Simulation summary

formula	space group	case	functional	result	lab value
W2AlInS8	C2/m	C2/m order with 0% unlike pairs	SevenNet-0 (machine-learned potential)	total-energy difference E − E(ordered Cm) 9.031 meV atom⁻¹	-
cubic Ir7Sn	Fm-3m, cubic	-	DFT-r2SCAN	arithmetic mean of the Voigt and Reuss shear moduli 179.9 GPa; E_Hill 456.7 GPa; elastic stiffness constant C11 523.1 GPa; elastic stiffness constant C12 233.4 GPa; Poisson's ratio from the Hill-averaged bulk and shear moduli 0.269; longitudinal wave speed c_L in a polycrystal 5.263 km s⁻¹	-
orthorhombic ordered Ta0.5Nb0.5Co3	Pmm2, orthorhombic	-	OFR2	magnetization M 0.70 Bohr magnetons per atom	-
beta-tridymite SiO2	P63/mmc, hexagonal	-	DFT-HSE06	electron effective mass 0.60 m₀	SiO2 (amorphous): electron mass = 0.5 m_e (film, tunnelling effective mass, thermally grown thin oxide, Fowler-Nordheim tunnelling)